Computed values

- Gd₂Hf₂O₇ (gadolinium hafnate) (space group Fd3̄m, No. 227): r²SCAN D_calc 8.91 g/cc, decomposition energy (negative if stable) -2 meV per atom, cohesive energy 7.51 eV/atom
- NaF₂ (space group I4/mmm, No. 139): r²SCAN D_calc 2.77 g/cc, decomposition energy (negative if stable) 49 meV per atom, cohesive energy 2.88 eV/atom
- PdRe₂O₈ (space group C2, No. 5): vdW-DF3-opt2 D_calc 5.87 g/cc
- Be₅Te₄S (space group I4̄m2, No. 119): r²SCAN+rVV10 D_calc 4.73 g/cc, decomposition energy (negative if stable) 60 meV per atom, cohesive energy 3.81 eV/atom